First-principles data

| Compound | Functional | Remark | Thermodynamic threshold (T = 0 K) [eV] |
|---|---|---|---|
| gas-phase dissociative electron attachment e⁻ + InMe2(SiH3) → InMe(SiH3)⁻ + CH3 | PBE0-D3(BJ)//ωB97X-D3(BJ) | not checked against measurements | 1.00 |
| electron-attachment-induced CO loss from gas-phase Ru(CO)₂(NH₃) giving Ru(CO)(NH₃)⁻ | B2GP-PLYP-D3(BJ)//ωB97X-D3(BJ) | not checked against measurements; spin-contaminated; an electronic state is unsure | 1.72 |
| dissociative electron capture by gaseous ZrCl₂Br to give ZrClBr⁻ and atomic chlorine | CCSD(T)//ωB97X-D3(BJ) | not checked against measurements; a ground state's spin is unsure | 3.64 |
| electron-impact ion-pair formation from gas-phase SeI₂ giving SeI⁺ and I⁻ | CCSD(T)//ωB97X-D3(BJ) | not checked against measurements | 7.29 |
| gas-phase dissociative electron attachment e⁻ + Hf(MeCp)2(OMe) → Hf(MeCp)2⁻ + OCH3 | ωB97M-V//ωB97X-D3(BJ) | not checked against measurements | 5.03 |
| gas-phase dissociative electron attachment e⁻ + SiBr(OMe) → SiBr⁻ + OCH3 | r2SCAN-D4//ωB97X-D3(BJ) | not checked against measurements | 3.02 |
| gas-phase dissociative electron attachment e⁻ + TeMeCl → TeMe⁻ + Cl | PBE0-D3(BJ)//ωB97X-D3(BJ) | not checked against measurements | 1.04 |
| gas-phase DI process e⁻ + AlH(AsH₃) → 2e⁻ + AlH⁺ + AsH₃ | ωB97M-V//ωB97X-D3(BJ) | not checked against measurements; the neutral has a lower form | 8.34 |